Calculated properties

| formula | space group | system | functional | remark | result |
|---|---|---|---|---|---|
| a-InGaZnO4 cooled at a rate of 270 × 10¹² K/s | - | O atom (bonded to 2 In and 2 Zn; 3.88 Å from the defect) at an O vacancy holding one H (charge +1; as H on metal; the missing O was bonded to 2 In and 2 Ga; nearest metals Ga at 1.9 Å, In at 2.2 Å, Ga at 2.6 Å, In at 2.8 Å and In at 3.5 Å) | HSE06 on r²SCAN geometries | such values missed their lab check; a learned potential made the glass | ¹⁷O quadrupole coupling C_Q (eQV_zz/h) -2.46 MHz |
| Σ43 (335)[1-10] symmetric tilt grain boundary in rock-salt TiC | - | - | RPBE | not checked against measurements | GB energy 1.728 J/m² |
| platinum substituted for one silicon atom 2.6 Å beneath the silicon-terminated (011) surface of RhSi with the MnP-type structure | - | indexed with b < a < c | RPBE on rescaled rev-vdW-DF2 geometries | the same calculation in rev-vdW-DF2 missed its lab check on pure metals | ΔE_sub (Pt from Pt(s), Si to Si(s)) 2.74 eV; E_segr from a like site at 4.2 Å depth to this site (negative if exothermic) -0.16 eV |
| amorphous SiO2 (OH/Si = 1/6, modeled as Si36O75H6) | - | one Ar atom, static structure, most stable location in one simulation box, center-to-nearest-atom distance in undisturbed glass: 3.29 Å, shortest contact: Ar···O 3.30 Å | r²SCAN+rVV10 | the glass is a bond-switching model | net charge on the Ar atom by Bader partitioning 0.00 e; largest shift in position of a host atom 0.01 Å; glass strain energy 0.00 eV |
| La-substituted Pbca Hf0.5Zr0.5O2 (antipolar orthorhombic), La/(all cations) = 6.25%, compensating O vacancy site fraction = 1.56% | - | film constrained in plane to the (001) net of the polar phase, biaxially strained by +1%, own lowest-energy orientation, alloy modeled by one Hf15Zr15La2O63 SQS | r²SCAN+rVV10 | not checked against measurements | theoretical band-gap energy (counting any defect levels) 4.11 eV |
| polar orthorhombic (Pca21) ZrO2 | - | (001) film, equibiaxial strain +3% (tensile positive) | PBEsol | not checked against measurements | lattice parameter a 5.415 Å; b-axis length 5.202 Å; cell parameter c 4.985 Å |
| wurtzite AlN alloyed with Mg and Sn at 12.5% and 12.5% of the cation sites, respectively | - | no applied stress, one SQS realization with cell contents Al36Mg6Sn6N48 | r²SCAN+rVV10 | - | average Born effective charge of N perpendicular to the c axis -2.54 e; mean Z*zz of N (z ∥ c) -2.70 e |
| the reaction Ti(CH3)2(Cp)* → Ti(CH3)(Cp)* + CH3* on Al-terminated Al3Ti(110) | - | - | r²SCAN+rVV10//rev-vdW-DF2 | this method puts whole depositions too far uphill; may include the slab's own magnetism | reaction energy with each species adsorbed separately 0.11 eV |
| alpha-quartz silicon dioxide | - | oxygen–silicon divacancy (V_O–V_Si), μ_tot(q = +2) = 0 μB, μ_tot(q = +1) = 1 μB, q = +1 in a metastable atomic configuration | HSE06 | one charge is never the lowest (negative U); an unsure charge correction | (2+/+) CTL above the VBM 3.54 eV; (2+/+) CTL below the CBM 4.28 eV |
| the gas-phase dissociative electron attachment e⁻ + SbF5 → SbF4⁻ + F | - | - | B2GP-PLYP-D3(BJ)//ωB97X-D3(BJ) | not checked against measurements | 0 K thermochemical threshold energy -0.45 eV |
| amorphous hydrogenated carbon (a-C:H) containing 36 at.% hydrogen (C96H54 model) | - | one Cl2 molecule, most stable site in a single supercell, center 2.29 Å from the nearest unperturbed host atom, shortest guest–host distance d(Cl–H) = 2.06 Å | PBE0-D3(BJ) on r²SCAN+rVV10 geometries | not checked against measurements; the glass is a bond-switching model; for the intact gas, which may also react with the glass | solution energy (relative to the free gas, negative if bound) 0.78 eV |
| beta-Si3N4 | P63/m | Si on N's site next to a vacancy of N, on the N site with 3 Si neighbours at a mean 1.73 Å and the N site with 3 Si neighbours at a mean 1.74 Å, net spin 1 μB at charge +3 and 0 μB at charge +2 | DD-r²SCAN + one-dimensional multiphonon theory with HSE06 coupling | the pair isn't bound at some charges; the repulsion is overstated; such values missed their lab check badly, and real capture can be far faster | direct non-radiative multiphonon capture cross-section for holes at 300 K, defect initially in charge state +2 5.4e-22 cm² |
| AlF3 on Al/Rh-terminated RhAl(110) | - | - | detailed balance with unit sticking on RPBE//rev-vdW-DF2 | the same calculation in rev-vdW-DF2 missed its lab check on binding energies | log10 of the rate constant for desorption in s⁻¹ at 200 °C 3.2; log10 of the rate constant for desorption in s⁻¹ at 300 °C 5.5; log10 of the rate constant for desorption in s⁻¹ at 400 °C 7.1 |
| Si DB with N_2O backbonding near the Si2N2O/Si(001) interface | - | in the amorphous Si2N2O, 3.4 Å away from interface 2 | HSE06 | one site in one model | total spin magnetization in charge state -1 0.00 μB; length of the shortest bond formed by the Si atom, with O, charge state -1 1.708 Å; q_IAO(Si), charge state -1 1.04 e |
| amorphous In-Ga-Zn oxide (In:Ga:Zn = 3:1:2) | - | Zn atom (bonded to 4 O; 2.90 Å from the defect) at interstitial H (charge -1; as a hydroxyl; nearest metals Zn at 2.3 Å, Zn at 2.5 Å, In at 2.8 Å, In at 2.8 Å and Zn at 2.9 Å) | HSE06 on r²SCAN geometries | such values missed their lab check; a learned potential made the glass; it may ionize in a larger cell; metals trap two of the electrons, and in HSE06 such forms are almost never as stable as charge +1 | ⁶⁷Zn NMR quadrupolar coupling parameter C_Q -15.0 MHz |
| wurtzite Al0.75Sc0.25N with B on 8.33% of the cation sites | - | (0001) film at +2% biaxial strain, one quasi-random Al32Sc12B4N48 cell, uniform polarization reversal through the layered hexagonal structure | PBEsol | - | spontaneous polarization Ps (half the switched charge along c) 107.8 μC/cm² |